First-principles data

Compound	Symmetry	System	Functional	Remark	Isotropic hyperfine parameter a for ¹¹B [MHz]	b(¹¹B) (A∥ = a + 2b) [MHz]
h-BN	P6$_3$/mmc	pair made of a B-on-N antisite and an Al-on-B substitution, at the measured lattice, charge +1, spin 1/2, about Cs symmetry, nucleus: B with 2 N at 1.40 to 1.46 Å and 1 B at 1.60 Å, 1.6 Å from the atom with the most spin, mean of 2 alike	HSE06	in a test radical the isotropic part was over 25% off the all-electron value	-20.3	2.46